Computed values

[ωB97M-V//r2SCAN+rVV10] α-quartz SiO2(0001) with 9.7 geminal silanols per nm², etch step (*O)SiF3 + HF(g) + HF(g) → *OH + HF(g) + SiF4(g) (HF breaking the last Si-O back bond, with a second HF as the proton's relay; once the site has reacted with 1 HF), 1.44 nm² cell (remark: r2SCAN+rVV10 missed its lab check on barriers; a higher saddle may lie on the way; other bonds change too; the saddle covers only a later part of the step; the saddle covers only part of the step): reverse barrier (from an intermediate) = 0.62 eV
[rev-vdW-DF2] SiOC(CH3)(CHC(CH3)(O)) adsorbed on Sc/Si-terminated ScSi(010) (axes c < a < b) (remark: this method missed its lab check): formation energy (against CH4(g), H2O(g), SiH4(g) and H2(g)) = 2.39 eV
[HISS] monoclinic HfO2 (space group P21/c), C on O's site next to a vacancy of O, on the O site with 4 Hf neighbours at a mean 2.20 Å and the O site with 3 Hf neighbours at a mean 2.08 Å, net spin 0 μB at charge 0 and 1 μB at charge -1 (remark: such values missed their lab check): vertical emission energy if radiative (electron capture at charge 0) = 0.29 eV, vertical photoionization energy (electron release from charge -1) = 2.55 eV
[G₀W₀@r2SCAN + r2SCAN relaxation energies] InAl7N8 (space group Cm), Re on Al's site, an ordered alloy, on the 4b site with 4 N neighbours at a mean 1.90 Å (remark: spin-orbit coupling matters here, and is left out; less sure for a partly filled d or f shell; a charge may not be stable; an unsure finite-size correction; the host's gap may be too narrow; not converged with the cell's size; not checked against measurements): transition level above valence band (+4/+3) = 0.26 eV